1. a-SiO₂ surface, OH coverage 4.1 nm⁻², etch step (*O)SiF3 + HF(g) → *OH + SiF4(g) (HF breaking the last Si-O back bond; once the site has reacted with 1 HF), at a site where one Si atom starts bonded to F at 1.56, F at 1.57, F at 1.57, O at 1.59 Å, 1.45 nm² cell: HSE06-D3(BJ)//r²SCAN+rVV10 (remark: not checked against measurements; one patch of a glass that a learned potential made; one site of one small amorphous model; the surface is metastable, as it has a lower form) adsorption energy before reaction (negative if bound) -0.71 eV, reaction energy (from the separated reactants to the separated products) 0.00 eV, reaction energy (from the separated reactants to the separated products, at the best site found) -0.12 eV, reaction energy (from the separated reactants to the adsorbed products, before desorption) -0.30 eV, desorption energy of the gaseous product 0.30 eV
2. otherwise H-covered Si(001)-2×1 with unrebonded SB steps, reaction BH3(g) → BH2* + H* (dissociative adsorption) at two neighbouring atoms of a step's edge (bare Si and bare Si), 4.73 nm² cell: r²SCAN+rVV10 (remark: not checked against measurements) adsorption energy before reaction (negative if bound) -1.08 eV, reaction energy (from the separated reactants to the product) -2.06 eV
3. Si₀.₅Ge₀.₅(001) 2×1, H-covered, strained to Si, −2.0%, reaction SiH4(g) + H* → SiH3* + H2(g) (exchange with a surface group; the molecule's Si atom gives one of its own H atoms to the leaving group, and takes the surface's) at a surface Si atom, 2.36 nm² cell: HSE06-D3(BJ)//r²SCAN+rVV10 (remark: not checked against measurements; one random arrangement of the alloy) adsorption energy before reaction (negative if bound) -0.31 eV, reaction energy (from the separated reactants to the separated products) -0.29 eV, reaction energy (from the separated reactants to the adsorbed products, before desorption) -0.35 eV, desorption energy of the gaseous product 0.06 eV
4. fluorinated w-ZnO(10-10) (11.9 F/nm²), etch step *ZnF2 + HF(g) → *ZnF2-F + H (on 1 O) (HF splitting its H-F bond), 1.34 nm² cell: RPBE//r²SCAN+rVV10 (remark: not checked against measurements; the surface is metastable, as it has a lower form) adsorption energy before reaction (negative if bound) 0.06 eV, reaction energy (from the separated reactants to the product) -0.41 eV
5. strained Si₀.₇₅Ge₀.₂₅(001)-(2×1):H, lattice-matched in plane to Si (−1.0%), with the reaction site excluded from the H coverage, reaction B2H6(g) → BH3* + BH3(g) (dissociative adsorption) at the two atoms of one dimer (bare Si and bare Si), 2.36 nm² cell: RPBE//r²SCAN+rVV10 (remark: not checked against measurements; one random arrangement of the alloy) adsorption energy before reaction (negative if bound) 0.24 eV, reaction energy (from the separated reactants to the separated products) 0.22 eV
6. Ge(100)-(2×1) with 0.5 ML OH and 0.5 ML H, one of each per dimer, every OH on the same side of the dimer row, reaction O-H* + GaMe3 → O-GaMe2* + CH4 (first ligand exchange), 1.28 nm² cell: ωB97M-V//r²SCAN+rVV10 (remark: not checked against measurements) adsorption energy before reaction (negative if bound) -1.09 eV, reaction energy (from the separated reactants to the separated products) -1.29 eV, reaction energy (from the separated reactants to the separated products, at the best site found) -1.56 eV, reaction energy (from the separated reactants to the adsorbed products, before desorption) -1.49 eV, desorption energy of the gaseous product 0.20 eV
7. bare a-HfO₂, ligand transfer O* + SOCl2 → O-SOCl* + Cl*, which hands Cl to a top Hf atom (originally bonded to 5 O), 1.19 nm² cell: rev-vdW-DF2//r²SCAN+rVV10 (remark: not checked against measurements; one patch of a glass that a learned potential made) adsorption energy before reaction (negative if bound) -1.00 eV, reaction energy (from the separated reactants to the product) -3.18 eV
8. 2×2-reconstructed AlN(0001) surface with N adatoms and H coverage, reaction AlCl3(g) + H* → AlCl2* + HCl(g) (exchange with a surface group; the molecule's Cl atom bonds to the surface group's H atom, and the rest of the molecule stays on the surface) at a surface N adatom, 1.00 nm² cell: r²SCAN+rVV10 (remark: not checked against measurements) adsorption energy before reaction (negative if bound) -2.00 eV, reaction energy (from the separated reactants to the separated products) 0.08 eV
9. 4H-SiC(0001), with one H on each top Si atom, reaction Si-H* + HfCl4 → Si-HfCl3* + HCl (ligand exchange on a hydrogen-ended surface), 0.98 nm² cell: HSE06-D3(BJ)//r²SCAN+rVV10 (remark: not checked against measurements; on the hexagonally stacked one of this polytype's two terraces) adsorption energy before reaction (negative if bound) -0.53 eV, reaction energy (from the separated reactants to the separated products) 1.78 eV, reaction energy (from the separated reactants to the adsorbed products, before desorption) 1.54 eV, desorption energy of the gaseous product 0.24 eV